First-principles data

ScAg2In (space group P63/mmc)
functional: DFT-r2SCAN
shortest Ag–Ag distance: 2.75 angstrom
Ag–In nearest-neighbor distance: 2.80 angstrom
Sc–Ag nearest-neighbor distance: 2.94 angstrom

monoclinic Mg4Cu2In5 (space group P2/m, monoclinic)
functional: DFT-r2SCAN
shortest Cu–Cu distance: 2.54 angstrom
Mg–Cu nearest-neighbor distance: 2.70 angstrom
Cu–In nearest-neighbor distance: 2.75 angstrom
shortest In–In distance: 3.03 angstrom

cubic BaSrCrSnO6 (space group F-43m, cubic)
functional: r2SCAN+U
Cr–O nearest-neighbor distance: 1.93 angstrom
Sn–O nearest-neighbor distance: 2.05 angstrom
Ba–O nearest-neighbor distance: 2.82 angstrom
Sr–O nearest-neighbor distance: 2.82 angstrom

tetragonal Mg2Ru5AlB2 (space group P4/mbm, tetragonal)
functional: DFT-r2SCAN
Ru–B nearest-neighbor distance: 2.16 angstrom
Ru–Al nearest-neighbor distance: 2.56 angstrom
Mg–B nearest-neighbor distance: 2.62 angstrom

K2LaPuO4 (space group P2/m)
functional: DFT-r2SCAN
Pu–O nearest-neighbor distance: 2.38 angstrom
La–O nearest-neighbor distance: 2.45 angstrom
K–O nearest-neighbor distance: 2.81 angstrom

monoclinic SbAsTe3 (space group C2/m, monoclinic)
functional: r2SCAN+rVV10
As–Te nearest-neighbor distance: 2.66 angstrom
Sb–Te nearest-neighbor distance: 2.97 angstrom

monoclinic C7H2Br2FN (space group P21/c, monoclinic)
functional: r2SCAN+rVV10
C–H nearest-neighbor distance: 1.08 angstrom
C–N nearest-neighbor distance: 1.16 angstrom
C–F nearest-neighbor distance: 1.34 angstrom
shortest C–C distance: 1.38 angstrom
C–Br nearest-neighbor distance: 1.88 angstrom

tetragonal Hf2ZrGa2 (space group P4/mbm, tetragonal)
functional: DFT-r2SCAN
shortest Ga–Ga distance: 2.52 angstrom
Hf–Ga nearest-neighbor distance: 2.76 angstrom
Zr–Ga nearest-neighbor distance: 2.89 angstrom

hexagonal Pt9Ag3B5 (space group P-62m, hexagonal)
functional: DFT-r2SCAN
Pt–B nearest-neighbor distance: 2.24 angstrom
Pt–Ag nearest-neighbor distance: 2.74 angstrom

tetragonal Sc2CoZnC (space group P4/mmm, tetragonal)
functional: DFT-r2SCAN
Co–C nearest-neighbor distance: 1.80 angstrom
Sc–C nearest-neighbor distance: 2.29 angstrom
Sc–Zn nearest-neighbor distance: 2.91 angstrom

tetragonal PdZn3 (space group I4/mmm, tetragonal)
functional: DFT-r2SCAN
Pd–Zn nearest-neighbor distance: 2.62 angstrom
shortest Zn–Zn distance: 2.62 angstrom

orthorhombic Sr2CrO4Cl (space group Pbcm, orthorhombic)
functional: r2SCAN+U
Cr–O nearest-neighbor distance: 1.70 angstrom
Sr–O nearest-neighbor distance: 2.55 angstrom
Sr–Cl nearest-neighbor distance: 2.96 angstrom

monoclinic C12H20Ge2O2 (space group P21/c, monoclinic)
functional: r2SCAN+rVV10
H–C nearest-neighbor distance: 1.09 angstrom
C–O nearest-neighbor distance: 1.23 angstrom
shortest C–C distance: 1.35 angstrom
Ge–C nearest-neighbor distance: 1.95 angstrom

orthorhombic La4CoInSb (space group Cmcm, orthorhombic)
functional: DFT-r2SCAN
La–Co nearest-neighbor distance: 2.51 angstrom
La–In nearest-neighbor distance: 3.27 angstrom
La–Sb nearest-neighbor distance: 3.29 angstrom

rhombohedral CrGeOS (space group R3m, rhombohedral)
functional: r2SCAN+rVV10
Ge–O nearest-neighbor distance: 1.86 angstrom
Cr–O nearest-neighbor distance: 2.12 angstrom
Cr–S nearest-neighbor distance: 2.29 angstrom

monoclinic LaZnC (space group C2/m, monoclinic)
functional: DFT-r2SCAN
shortest C–C distance: 1.31 angstrom
shortest Zn–Zn distance: 2.44 angstrom
La–C nearest-neighbor distance: 2.54 angstrom

monoclinic Ba6Ag2As (space group P21/c, monoclinic)
functional: DFT-r2SCAN
Ba–As nearest-neighbor distance: 3.18 angstrom
Ba–Ag nearest-neighbor distance: 3.42 angstrom

orthorhombic C3H10CdCl3N (space group Pnma, orthorhombic)
functional: r2SCAN+rVV10
N–H nearest-neighbor distance: 1.04 angstrom
H–C nearest-neighbor distance: 1.09 angstrom
H–Cl nearest-neighbor distance: 2.16 angstrom
Cd–Cl nearest-neighbor distance: 2.61 angstrom

La3N2Cl (space group P63/mmc)
functional: DFT-r2SCAN
La–N nearest-neighbor distance: 2.47 angstrom
La–Cl nearest-neighbor distance: 3.16 angstrom

tetragonal ZrIrAl5 (space group P4/mmm, tetragonal)
functional: DFT-r2SCAN
Ir–Al nearest-neighbor distance: 2.50 angstrom
shortest Al–Al distance: 2.72 angstrom
Zr–Al nearest-neighbor distance: 2.91 angstrom

tetragonal CaCu2In9 (space group I41/amd, tetragonal)
functional: DFT-r2SCAN
Cu–In nearest-neighbor distance: 2.63 angstrom
Ca–In nearest-neighbor distance: 3.59 angstrom

monoclinic Ti5O (space group C2/c, monoclinic)
functional: DFT-r2SCAN
Ti–O nearest-neighbor distance: 2.06 angstrom

orthorhombic Li4TiF7 (space group Imm2, orthorhombic)
functional: r2SCAN+U
Li–F nearest-neighbor distance: 1.79 angstrom
Ti–F nearest-neighbor distance: 1.99 angstrom

Al3Np(BO3)4 (space group C2)
functional: DFT-r2SCAN
B–O nearest-neighbor distance: 1.36 angstrom
Al–O nearest-neighbor distance: 1.84 angstrom
Np–O nearest-neighbor distance: 2.37 angstrom

NiNTe (space group P21/c)
functional: r2SCAN+rVV10
shortest N–N distance: 1.10 angstrom
Ni–Te nearest-neighbor distance: 2.47 angstrom

AuZn2 (space group Cmcm)
functional: DFT-r2SCAN
shortest Zn–Zn distance: 2.69 angstrom
Au–Zn nearest-neighbor distance: 2.71 angstrom

rhombohedral Y2GaSe (space group R-3m, rhombohedral)
functional: DFT-r2SCAN
Y–Se nearest-neighbor distance: 2.92 angstrom
Y–Ga nearest-neighbor distance: 2.94 angstrom

TaPtAl (space group I4mm)
functional: DFT-r2SCAN
Pt–Al nearest-neighbor distance: 2.61 angstrom
Ta–Al nearest-neighbor distance: 2.80 angstrom

trigonal CsTlCeCl6 (space group P-31c, trigonal)
functional: r2SCAN+rVV10
Ce–Cl nearest-neighbor distance: 2.63 angstrom
Tl–Cl nearest-neighbor distance: 3.16 angstrom
Cs–Cl nearest-neighbor distance: 3.41 angstrom

LaNbB4 (space group P6/mmm)
functional: DFT-r2SCAN
shortest B–B distance: 1.82 angstrom
Nb–B nearest-neighbor distance: 2.46 angstrom
La–B nearest-neighbor distance: 2.90 angstrom

cubic TaMnCoAl (space group F-43m, cubic)
functional: DFT-r2SCAN
Mn–Al nearest-neighbor distance: 2.55 angstrom
Ta–Co nearest-neighbor distance: 2.55 angstrom
Ta–Mn nearest-neighbor distance: 2.55 angstrom

monoclinic MnPdAu (space group Cm, monoclinic)
functional: DFT-r2SCAN
Mn–Pd nearest-neighbor distance: 2.69 angstrom
Mn–Au nearest-neighbor distance: 2.77 angstrom